DFT results

O6 Sr2 Te1 Zn1 (P2₁/c), temperature: 300 by Boltzmann equation in PET-MAD, on a structure that the potential relaxed and DFT didn't → off-diagonal share of the lattice thermal conductivity at room temperature in an MLIP-based BTE calculation 16 %, four-phonon scattering rate normalized to the total rate for heat-carrying phonons at room temperature (BTE with MLP force constants) 8 %, phonon MFP at 50% of cumulative κ_L at room temperature from the Boltzmann transport equation with an MLIP 13.6 nm
HgCl (mercurous chloride) (R3m) by HSE06+D3 → computed smallest valence-to-conduction band separation at the same k-point 2.51 eV, crystallographic density D_x 7.26 g/cm3, energy above the lowest-energy combination of other phases 108 meV/atom; vs experimental value: HgCl (tetragonal, I4/mmm): density = 7.15 g/cm³ (293 K)